Calculated properties

LiAgRhF₅ (C2/c) / r2SCAN meta-GGA / Vzz(Rh): 5.04 ×10²¹ V/m² / Rh quadrupolar asymmetry parameter ηQ: 0.55
PdPtAgZn (P4mm) / r2SCAN meta-GGA / Fermi-level DOS projected onto Pd 4d orbitals (per eV per Pd atom): 0.15 / Fermi-level DOS projected onto Pt 5d orbitals (per eV per Pt atom): 0.30 / Fermi-level DOS projected onto Ag 4d orbitals (per eV per Ag atom): 0.070 / Fermi-level DOS projected onto Zn 3d orbitals (per eV per Zn atom): 0.009
BaLaPt₂ (R3̄m) / r2SCAN meta-GGA / optical absorption per unit volume of a small spherical particle in water between 400 and 700 nm: 13 μm²/μm³ / optical absorption per unit volume of a small spherical particle in water between 700 and 1350 nm: 8.3 μm²/μm³
MgPd2Al9 (I41/amd) / r2SCAN meta-GGA / size of the Pd NMR quadrupolar coupling CQ: 15.3 MHz / highest nuclear quadrupole resonance frequency of palladium: 4.06 MHz